compound  symmetry  functional  remark  result
Sr$_6$CaSn(BO$_3$)$_6$  R$\bar{3}$  r2SCAN meta-GGA  -  band gap pressure coefficient 66.3 meV/GPa; calculated volume deformation potential of the band gap a$_V$ -5.13 eV; calculated dE_g^dir/d ln V -5.28 eV; K 77.3 GPa
La$_2$Pd$_4$CuP$_3$  P$\bar{4}$m2  r2SCAN meta-GGA  -  ε″ (interband, 0.5 eV) 54; ε″ (interband, 0.75 eV) 34; ε″ (interband, 1 eV) 21; ε″ (interband, 1.25 eV) 13; ε″ (interband, 1.5 eV) 17; ε″ (interband, 2 eV) 12
In$_2$CrWO$_8$  Cmmm  r²SCAN+U  -  elastic stiffness constant C$_{11}$ 480 GPa; elastic stiffness constant C$_{12}$ 46.0 GPa; elastic stiffness constant C$_{13}$ 165 GPa; elastic stiffness constant C$_{22}$ 300 GPa; elastic stiffness constant C$_{23}$ 107 GPa; elastic stiffness constant C$_{33}$ 398 GPa
PbBiVO5  C2/m  r²SCAN shifted to the HSE06 gap  -  refractive index in the long-wavelength limit 2.26; electronic dielectric constant 5.10; refractive index at 589 nm 2.34; long-wavelength birefringence 0.083; birefringence (λ = 589 nm) 0.090; Abbe number V$_d$ 21
RbHC4O4Cl6  C2/c  r²SCAN+rVV10  -  effective mass of electrons at an angle of 3° to the crystallographic c axis 2.2 m_e; electron effective mass along b 2.9 m_e; electron effective mass at 3° from the normal to the bc plane 7.2 m_e
Sc$_4$SbN$_2$S  P$\bar{6}$m2  r2SCAN meta-GGA  -  L* (CIELAB colour) 76; CIE 1976 a* coordinate 0.00; CIE b* 18; metric chroma C*$_{ab}$ 18
Np$_2$ClF$_5$  Immm  r2SCAN meta-GGA  -  distance between the nearest neptunium and fluorine atoms 2.25 Å; distance between the nearest neptunium and chlorine atoms 3.13 Å
Nb$_6$Ru$_5$Pt  C2/m  r2SCAN meta-GGA  -  maximum ρλ over the transport axes 19.0 ×10⁻¹⁶ Ω m²
TiTa$_2$Ir$_9$  P4/mmm  r2SCAN meta-GGA  -  elastic stiffness constant C$_{11}$ 545 GPa; elastic stiffness constant C$_{12}$ 238 GPa; elastic stiffness constant C$_{13}$ 237 GPa; elastic stiffness constant C$_{33}$ 543 GPa; elastic stiffness constant C$_{44}$ 268 GPa; elastic stiffness constant C$_{66}$ 270 GPa
TaCoIrZn  F$\bar{4}$3m  r2SCAN meta-GGA  -  modulus of rigidity (G) 83.6 GPa; Young's modulus 224 GPa; Poisson's ratio (μ) 0.34; volumetric mass density 14.7 g/cc; K 230 GPa; Ranganathan–Ostoja-Starzewski anisotropy index 1.4
CrPd$_3$Au$_2$  Cmmm  r2SCAN meta-GGA  -  EFG tensor eigenvalue V$_{zz}$ for Cr 1.53 ×10²¹ V/m²; EFG asymmetry parameter η at the Cr site 0.12; magnitude of C$_Q$(Cr) 5.54 MHz; Cr NQR frequency ν$_{NQR}$ (highest line) 2.78 MHz
Fe$_4$Co$_8$GaSi$_3$  R$\bar{3}$m  r2SCAN meta-GGA  -  site-resolved magnetic moment (Ga) -0.04 μB
Sr$_3$BCNCl$_2$  Pnma  r2SCAN meta-GGA  -  hole effective mass along [010] 1.7 m_e; effective mass of holes in the c direction 12 m_e; hole effective mass along a 21 m_e
Sr$_3$PdAg$_3$  C2/m  r2SCAN meta-GGA  -  volume 29 A^3/atom
La2Ni4ZnP3  P-4m2  r2SCAN meta-GGA  -  Drude plasma energy ħΩ_p 3.49 eV; √⟨v_F²⟩ 3.53 ×10⁵ m/s; interconnect figure of merit ρλ 15.8 ×10⁻¹⁶ Ω m²; min. plasma freq. 2.71 eV; maximum plasma energy ħω_p 3.82 eV; resistivity–mean free path product along the best axis 13.1 ×10⁻¹⁶ Ω m²
K$_6$SnBr$_8$  R$\bar{3}$  r²SCAN+rVV10  -  heat of formation -1.7 eV/atom
YAsS  P4/nmm  r2SCAN meta-GGA  -  N(E$_F$) 0.066 per eV per atom
MgFeAlO$_4$  Imma  r²SCAN with spin–orbit coupling  -  MAE density 0.14 MJ/m³; magneto-crystalline anisotropy energy E$_{MCA}$ 0.062 meV per magnetic atom
Ba$_2$LaIn$_3$  Cmmm  r2SCAN meta-GGA  -  width of the hyperbolic frequency range 0.00 eV; mean imaginary part of the interband dielectric function from 800 to 2500 nm 32
La$_3$Cu$_3$Zn$_8$  Immm  r2SCAN meta-GGA  -  N(E$_F$) 0.54 per eV per atom
CsKAl2Cl8  R-3  r²SCAN+rVV10  -  per-atom electron population of the occupied Cs(5p) states 6.0; mean energy of the filled cesium 5p states measured from the valence band edge -5.42 eV; per-atom electron population of the occupied K(3p) states 6.0; mean energy of the filled potassium 3p states measured from the valence band edge -10.90 eV; per-atom electron population of the occupied Al(3p) states 1.5; per-atom electron population of the occupied Cl(3p) states 5.5
Tb$_2$Ni$_3$Si$_5$  Ibam  r2SCAN meta-GGA  -  per-atom electron population of the occupied Tb(5d) states 2.5; occupied Tb 5d band centre relative to E$_F$ -3.34 eV; per-atom electron population of the occupied Ni(3d) states 8.9; occupied Ni 3d band centre relative to E$_F$ -2.82 eV; per-atom electron population of the occupied Si(3p) states 2.9; occupied Si 3p band centre relative to E$_F$ -4.27 eV
K2Pb2S3  I213  r²SCAN with spin–orbit coupling  -  hole-band spin splitting 140 meV; CB spin splitting 68 meV; k-linear conduction-band spin-splitting coefficient 0.78 eV Å
ScTa$_5$C$_6$  C2/m  r2SCAN meta-GGA  -  ε″ (interband, 3 eV) 6.4; ε″ (interband, 5 eV) 15
In$_3$Te$_2$Se$_2$  C2/m  r²SCAN+rVV10  -  N(E$_F$) 0.20 per eV per atom
RhPt$_3$Al  Cmcm  r2SCAN meta-GGA  -  per-atom electron population of the occupied Rh(4d) states 8.3; occupied Rh 4d band centre relative to E$_F$ -2.73 eV; per-atom electron population of the occupied Pt(5d) states 8.9; occupied Pt 5d band centre relative to E$_F$ -3.72 eV; per-atom electron population of the occupied Al(3p) states 2.1; occupied Al 3p band centre relative to E$_F$ -4.80 eV
Fe$_2$RhO$_6$  P4$_2$/mnm  r²SCAN+U  -  reflectance at a wavelength of 450 nm 31 %; reflectance at a wavelength of 550 nm 36 %; reflectance at a wavelength of 633 nm 38 %; reflectance at a wavelength of 650 nm 38 %
HfTaNiP  P21/m  r2SCAN meta-GGA  metallic, and in good metals electrons carry most of the heat  ratio of bulk to shear moduli (K/G) 1.85; longitudinal elastic wave velocity (v$_l$) 5.40 km s⁻¹; transverse speed of sound 3.03 km s⁻¹; average sound velocity 3.37 km s⁻¹; Debye temperature θ$_D$ 406 K; κ$_{min}$ 1.0 W/m·K
Pt2Sb  Aea2  r2SCAN meta-GGA  -  per-atom electron population of the occupied Pt(5d) states 9.0; occupied Pt 5d band centre relative to E$_F$ -3.40 eV; per-atom electron population of the occupied Sb(5s) states 1.7; occupied Sb 5s band centre relative to E$_F$ -9.89 eV; per-atom electron population of the occupied Sb(5p) states 3.1; occupied Sb 5p band centre relative to E$_F$ -4.45 eV
SnAs$_2$O$_7$  P2$_1$/c  r2SCAN meta-GGA  -  elastic stiffness constant C$_{46}$ 8.7 GPa
Ca$_2$Ir$_3$AgGe$_4$  P$\bar{4}$m2  r2SCAN meta-GGA  -  bandgap calculated with spin–orbit coupling (SOC) 0.00 eV
C$_{16}$H$_{18}$CuN$_4$O$_{12}$  P$\bar{1}$  r²SCAN+rVV10  -  distance between the nearest hydrogen and oxygen atoms 0.98 Å; distance between the nearest nitrogen and hydrogen atoms 1.02 Å; distance between the nearest hydrogen and carbon atoms 1.08 Å; distance between the nearest carbon and oxygen atoms 1.24 Å; distance between nearest carbon atoms 1.38 Å; distance between the nearest copper and oxygen atoms 1.94 Å